1. (110)-oriented CuKH$_{2}$ surface [C2/m], 4.2 Å film: r²SCAN surface energy 0.41 J/m²
2. (11$\bar{2}$0)-oriented Hf$_{2}$N$_{2}$Se surface [P6$_{3}$/mmc], 7.2 Å film: HISS theoretical band gap 2.84 eV
3. ZrCo$_{2}$Si$_{2}$ [I4/mmm], Cd-for-Co substitution, 10% Cd: r²SCAN density of states within about 0.4 eV of the Fermi level 0.563 states/eV per atom
4. MoNCl$_{3}$ (molybdenum nitride trichloride) [P$\bar{1}$], neutral Cl vacancy (site 4 of 6), 40-atom cell: r²SCAN net spin moment of the cell 1 μB
5. Ag$_{3}$PS$_{4}$ (silver tetrathiophosphate) [Pmn2$_{1}$], Si-for-S substitution (site 2 of 3), 1 in 16: DD-r2SCANH theoretical gap between filled and empty levels 0.900 eV
6. In$_{8}$Mg$_{3}$Ca$_{3}$ [C2/m], neutral Mg on the Ca site (17-fold site), 28-atom cell, from the pure elements: GGA-PBEsol formation energy 1.55 eV
7. Sn3Ge2Si3 [Pmm2], neutral Si-on-Sn antisite (site 2 of 3), 32-atom cell, from the pure elements: rSCAN formation energy -0.03 eV
8. SrSe$_{2}$ [C2/c]: DD-RSH-CAM theoretical widest gap near the Fermi level 1.599 eV, theoretical gap between filled and empty levels 1.599 eV
9. Pd$_{3}$Ba$_{4}$ [I$\bar{4}$3d], Au-for-Pd substitution, 1 in 12: r²SCAN density of states within about 0.4 eV of the Fermi level 0.575 states/eV per atom
10. Mo$_{7}$Nb [R$\bar{3}$m]: vdW-DF-C09 density of states within about 0.4 eV of the Fermi level 0.565 states/eV per atom
11. Rh4Pt [I4/m], neutral Pt-on-Rh antisite, 30-atom cell, Pt-rich: MACE-MPA-0 (machine-learned potential) formation energy -0.04 eV
12. Zn2ZrF8 [C2/m], (100) surface, 9.4 Å film: r²SCAN surface energy 0.34 J/m²
13. Y2Hf2N3 [C2/m], (001) surface, 5.5 Å film: HSE (remark: doubtful: it includes the strain energy of another functional's geometry) surface energy 1.86 J/m²
14. ZnCuPt$_{2}$Sc$_{4}$, (11-20) film, about 9 Å thick ({110} on the underlying cubic axes), with Au for the outermost Cu: HSE12s density of states within about 0.2 eV of the Fermi level 0.599 states/eV per atom
15. (010)-oriented MoNbTaP$_{3}$ surface [Cm], 8.2 Å film: r²SCAN mean distance to the nearest neighbour 2.444 Å, distance between the film's outermost nuclei 6.731 Å, shortest distance between two atoms 2.371 Å
16. Pt$_{5}$Co, (110) film, about 8 Å thick ({100} on the underlying cubic axes), with Fe for the outermost Co: r²SCAN net magnetic moment 0.62 μB per atom
17. Al$_{2}$CoS$_{4}$ [I4$_{1}$/amd], Hg-for-Al substitution, 1 in 8: GGA-PBEsol (remark: not the ground state; doubtful: the moment doesn't fit the electron count, so bands are partly filled on this k-mesh) net spin moment of the cell 10.84 μB, largest spin moment on one atom 2.042 μB
18. (10$\bar{1}$0)-oriented Al$_{3}$Ni$_{2}$CoZr$_{3}$ surface [P$\bar{6}$2m], 5.9 Å film: GGA-PBEsol work function 3.61 eV
19. (010)-oriented Hg$_{2}$MgTe$_{3}$ surface [Imm2], 13.8 Å film: HSEsol ionization potential 5.77 eV
20. Mg3Pb5S7Se [Cm], Cl substituting for S (site 7 of 7), 1 in 21: r²SCAN (remark: doubtful) net spin moment of the cell 0.299 μB, largest spin moment on one atom 0.010 μB
21. Cd$_{8}$O$_{2}$SeS$_{5}$ [Pm]: HSE density 5.210 g/cm³, mean distance to the nearest neighbour 2.347 Å, lattice constant a 6.562 Å, lattice constant b 8.100 Å, lattice constant c 7.020 Å, β of the conventional cell 90.04 °
22. Ga$_{3}$PtZr$_{2}$ [P6$_{3}$/mmc], neutral B interstitial, 36-atom cell, from the pure elements: N12 (remark: doubtful: it includes the strain energy of another functional's geometry) formation energy 1.48 eV
23. GaZnPdRu [F$\bar{4}$3m], neutral Zn on the Ga site, 32-atom cell: HSE density of states within about 0.4 eV of the Fermi level 0.292 states/eV per atom
24. Zn$_{5}$CdSe$_{3}$Te$_{3}$ [Cm], P-for-Se substitution (site 2 of 3), 1 in 9: HSE theoretical widest gap near the Fermi level 1.840 eV, theoretical gap between filled and empty levels 0.000 eV